amorphous HfO2 with 6.7 OH per nm², H2O adsorbed on a full inhibitor layer of benzotriazole (bound by benzotriazole + OH* → C6H4N3* + H2O; 4.2 per nm²), 1.19 nm² cell, gas at 10 Pa / transition-state theory on optB88-vdW//r2SCAN+rVV10 (remark: r2SCAN+rVV10 missed its lab check on layers' densities and losses; one patch of a glass that a learned potential made) / log10 of the equilibrium site occupancy (fraction of sites) by the intact molecule at 250 °C, neglecting reactions: -3.2